First-principles data

zinc-blende SiGe (F-43m), Fe at the Si position (Fe_Si), an ordered alloy, charge 0, spin 2, about C3v symmetry, nucleus: Ge with 3 Si at 2.38 to 2.41 Å and 1 Fe at 2.43 Å, 2.43 Å from the atom with the most spin, mean of 3 alike by HSE => Voronoi spin population of the atom 0.076 electrons, atomic s spin population ρ_s (PAW sphere) 0.006 electrons, p-orbital spin population in the atom's PAW sphere 0.016 electrons, d-orbital spin population in the atom's PAW sphere 0.005 electrons
4H-SiC (P63mc), F on C's site next to Ge on Si's site, 4H polytype, charge 0, spin 1/2, on the hexagonal site of Si and the quasi-cubic site of C, about C1 symmetry, nucleus: Si with 4 C at 1.86 to 1.89 Å, 3.33 Å from the atom with the most spin by r2SCAN on HSE06 geometries => Voronoi spin population of the atom 0.020 electrons